Calculated properties

compound & symmetry & system & functional & remark & result \\
\hline
epsilon1-Cu₃Ge & Pmmn, orthorhombic & +2.4% uniaxial strain along [010] & MS-PBEl & - & calculated band gap 0.00 eV \\
InCd₂Sc₃ & P4/mmm, tetragonal & - & r2SCAN & - & average DOS within approximately ±0.2 eV of the Fermi level 0.845 states/eV per atom \\
DyLi₃ & Fm3̄m, cubic & on the lattice of Mg3Dy & PBEsol & - & mean NN distance 3.149 angstrom; mean Li-site bond distance (CN = 8) 3.149 angstrom \\
TiMoReS6 & P3m1 & at 4 GPa & r2SCAN & - & magnetic moment per atom 0.08 μ_B/atom \\
Sr2RhFeSi2 & P-4m2 & - & SevenNet-0 (machine-learned potential) & doubtful: it relaxed to a cell whose proportions differ from the given one's by over 8% & formation enthalpy -0.58 eV/atom \\
marcasite IrN₂ & - & - & r2SCAN & - & formation enthalpy 0.36 eV/atom \\
Hf3Ru3GeSi2 & P-62m & - & r²SCAN+SOC & - & average DOS within approximately ±0.2 eV of the Fermi level 0.409 states/eV per atom \\
SnLa₂Br₂ & R3̄m, rhombohedral & on the lattice of La2SnI2 & CAM-B3LYP & - & calculated direct band gap 3.974 eV \\